| crystal | symmetry | system | method | remark | result | measured |
|---|---|---|---|---|---|---|
| Zn3CoN | P4/mmm | - | DFT (PBEsol) | - | bulk modulus B0 130 GPa | - |
| Ga2Al2As3Sb | Cmm2, no. 35 | - | r2SCAN meta-GGA | - | wavenumber of the lowest-lying optical phonon at the Brillouin zone centre (negative if imaginary) 72.85 cm-1 | - |
| TaMo6 | R-3m, no. 166 | (0001)-plane biaxial strain: -2% | EAM (force field) | - | strain energy per atom 16.92 meV atom⁻¹; avg. in-plane stress (+ = tension) -8.579 GPa | - |
| MgHgZnSe3 | P3m1, no. 156 | - | PET-MAD-S 1.6 (machine-learned potential) | - | C44 17.02 GPa; νH 0.333; aggregate compressional wave velocity VP 3.676 km s⁻¹; transverse sound velocity vt of the polycrystalline aggregate 1.838 km s⁻¹; θD^el 206.7 K | - |
| RbKNaRhH6 | P3m1 | - | DFT (PBEsol) | - | low-frequency dielectric constant 6.2 | - |
| α-silicon nitride | - | - | r2SCAN meta-GGA | - | enthalpy of formation -1.28 eV/atom | formation enthalpy = -828.9 kJ/mol (α) |
| Y2PtPd | Fm-3m, no. 225 | - | PET-MAD-S 1.6 (machine-learned potential) | - | polycrystalline shear modulus in the Voigt-Reuss-Hill approximation 29.95 GPa; isotropic Young's modulus in the Voigt–Reuss–Hill (VRH) scheme 80.24 GPa; C11 124.0 GPa; C12 63.18 GPa; C44 29.65 GPa; νH 0.340 | - |
| Hf2Ti2SSe7 | P3m1, no. 156 | +2% (0001) biaxial strain, out-of-plane dimension fixed | r²SCAN+D3(BJ) | - | strain energy per atom 8.261 meV atom⁻¹; avg. in-plane stress (+ = tension) 2.795 GPa | - |
| K2Cd2OSe2 | C2/m, no. 12 | +3% (010) biaxial strain, out-of-plane dimension fixed | HSE06 hybrid DFT | without LO-TO splitting | highest Γ-point phonon frequency 541 cm-1 | - |
| NaSr4B3N6 | Im-3m, no. 229 | with the lattice vectors of NaBa4B3N6 | rVV10 | - | theoretical lowest direct bandgap 2.004 eV | - |
| zircon-type gadolinium arsenate | - | shear strain of +1.12% between the [110] and [001] directions | r2SCAN meta-GGA | - | wavenumber of the lowest-lying optical phonon at the Brillouin zone centre (negative if imaginary) 88.25 cm-1 | - |
| SrNiSO6 | P312, no. 149 | - | r²SCAN+rVV10 | - | CBM effective mass 2.99 m0 | - |
| LaAuSe2 | Pnnm, no. 58 | - | DFT (PBEsol) | - | wavenumber of the lowest-lying optical phonon at the Brillouin zone centre (negative if imaginary) 11.50 cm-1; mean clamped-ion dielectric constant 9.110; polarization-averaged long-wavelength refractive index 3.018 | - |
| Mg8Cu2AlZn | P422, no. 89 | under uniaxial strain of -1% in the [001] direction | r2SCAN meta-GGA | - | unit-cell edge length a 6.657 Å; length of lattice vector c 5.092 Å; crystal density 3.046 g cm⁻³; mean NN distance 2.694 Å; shortest bond length from Mg to its first coordination sphere 2.768 Å; maximum distance from Mg to its first-shell neighbors 3.581 Å | - |
| Cd4ZnSTe4 | R3m, no. 160 | (11-20)-plane biaxial strain: -1% | Stillinger-Weber (force field) | without LO-TO splitting | highest Γ-point phonon frequency 341 cm-1 | - |
| SrMgNH | R3m, no. 160 | - | HSE06 hybrid DFT | - | volume per atom 15.3 Å^3/atom | - |